First-principles data

Pd3YBa2Sb4 in P-4m2, tetragonal was studied in r2SCAN+rVV10, where its ε1 at 633 nm equals 5.8 and its ε2 at 633 nm equals 9.1.